DFT results

Hf4SSe5Te2 in P3m1, neutral Te-on-Se antisite (site 2 of 5), 36-atom cell; HSE06+D3(BJ); D(E) averaged from about 0.4 eV below to about 0.4 eV above EF 0.132 states/eV per atom
InNb₃ in Pm-3n, In-site vanadium, 25% V; MS-B86bl; D(E) averaged from about 0.4 eV below to about 0.4 eV above EF 1.051 states/eV per atom
Ga₈RhSc₂ in Cmmm, neutral Ga vacancy defect (site 3 of 3), 33-atom cell; r2SCAN+D3(BJ); D(E) averaged from about 0.4 eV below to about 0.4 eV above EF 0.323 states/eV per atom
GeTiV in P4/nmm, Ge-site Sn, 1 in 8; r2SCAN+SOC; D(E) averaged from about 0.4 eV below to about 0.4 eV above EF 0.592 states/eV per atom
In3GaPSb3 in R3m, neutral Sb vacancy (next to 4 In), 32-atom cell; r2SCAN+SOC; D(E) averaged from about 0.4 eV below to about 0.4 eV above EF 0.136 states/eV per atom
VOs in Pm-3m, neutral Os vacancy, 32-atom cell; PBEsol; D(E) averaged from about 0.4 eV below to about 0.4 eV above EF 1.169 states/eV per atom; spin polarisation of the electronic states near the Fermi level 3.80 %; total spin magnetic moment of the cell 1.731 μB; max. atomic spin moment ms 0.176 μB
Ga₂Mg₆Pt in P31m, Mg-site Pb (13-fold site), 1 in 36; optPBE-vdW; D(E) averaged from about 0.4 eV below to about 0.4 eV above EF 0.360 states/eV per atom
In₅Rh₂Zn in P4₂/m; vdW-DF3-opt2; D(E) averaged from about 0.4 eV below to about 0.4 eV above EF 0.334 states/eV per atom
Ir₂Si₂Y in Cmme, Y-site Ta, 1 in 6; PBEsol; D(E) averaged from about 0.4 eV below to about 0.4 eV above EF 0.448 states/eV per atom
HfScZr6Sb4P4 in Cm; HSE06; D(E) averaged from about 0.4 eV below to about 0.4 eV above EF 0.304 states/eV per atom
BaPt2CuGa4 in R-3m, neutral Ba vacancy, 32-atom cell; r2SCAN; D(E) averaged from about 0.4 eV below to about 0.4 eV above EF 0.350 states/eV per atom
NbRhSi in Pnma; optB88-vdW; D(E) averaged from about 0.4 eV below to about 0.4 eV above EF 0.441 states/eV per atom